Computed values

Formula, Space group, System, Method, Result
diamond cubic silicon, Fd-3m, "complex of interstitial fluorine and interstitial oxygen (F_{i}–O_{i}), charge -1, Cs symmetry, local vibrational mode: the highest of 2, an asymmetric Si-O-Si stretch", r2SCAN meta-GGA, KE(defect O)/KE(mode) 0.77; kinetic energy fraction of the mode localized on the larger contributor of the 2 Si neighbors at 1.65 Å from the defect O 0.12; mode KE fraction on one Si at 1.65 Å from defect O (lower of 2 values) 0.11; vibration angle of the defect's O atom from a ⟨111⟩ direction 7 °
monoclinic hafnium oxide, -, "substitutional boron on the hafnium site (B_{Hf}), charge 0, C1 symmetry, local vibrational mode: the 2nd highest of 3", r2SCAN meta-GGA, KE(defect B)/KE(mode) 0.68; fraction of the mode's kinetic energy on one O atom 1.38 Å from the defect B atom 0.16; fraction of the mode's kinetic energy on one O atom 1.40 Å from the defect B atom 0.12